HSE12s+SOC predicts that CuP in Cmcm (on the lattice of RuP) has a D(E) averaged from about 0.2 eV below to about 0.2 eV above E_F of 0.322 states/eV per atom.
LDA predicts that Cs2RbAsF6 in Fm-3m has a volume per atom of 19.4 A^3/atom.
PET-OMAD-S (machine-learned potential) gives AlNaSe2S in Cm a minimum optical phonon frequency ω_min at the Γ point (imaginary modes negative) of -173.5 cm-1.
revTPSS gives K4AuBr2Cl in P2/m a computed energy band gap of 3.37 eV.
r2SCAN+D3(BJ) predicts that GeSe in P-1 has a D(E) averaged from about 0.4 eV below to about 0.4 eV above E_F of 0.079 states/eV per atom and a highest Γ-point phonon frequency of the simulation cell of 303.3 cm-1.
LDA predicts that Zn2SSe in P-4m2 (at 3 GPa) has a volume per atom of 19.3 A^3/atom.
HSE06 gives Al2GaCuLa in Imm2 (on the lattice of LaPdGaAl2) a computed energy band gap of 0.00 eV.
r2SCAN predicts that Ca6S5Se in C2/m (at 4 GPa) has a distance from selenium to the furthest atom in its first coordination sphere of 2.858 Å and a relative volume change of -5.747 %.
r2SCAN gives wurtzite-derived Mg2PN3 (+2% biaxial strain in the (100) plane) an ε_s of 9.5.
PBEsol predicts that PbGa2HgBr4 in C2/m has a computed direct band gap of 1.480 eV.
LDA gives Ga3AuSr2 in P-6m2 a formation energy per atom of -0.60 eV/atom.
HSE06 predicts that AlGa3As3N in Pmm2 has a minimum optical phonon frequency ω_min at the Γ point (imaginary modes negative) of 73.60 cm-1.